Calculated properties

interstitial H near the interface of amorphous HfO2 on amorphous SiO2, 2.5 Å into the amorphous SiO2 from interface 2, bonded to 1 O at charge +1, bonded to 1 Si at charge -1; TASK (remark: one site in one model; a metastable level in HSE06; includes a wider rearrangement of the stack; the H stays a proton, with its electrons on the stack's own atoms; the same calculation in HSE06 missed its lab check); E(+1/0) − EV, with EV of amorphous HfO2 4.45 eV